First-principles data

Compound  Space group  Case  Theory  Θ$_{D}$ (elastic) [K]
Sc2BiYO6  No. 164  superlattice with 1/1 periodicity  MACE-MPA-0 (machine-learned potential)  432.6
Y$_{2}$MnNiO$_{6}$  P-6m2, No. 187  1 + 1 superlattice  PET-OMat-S (machine-learned potential)  509.3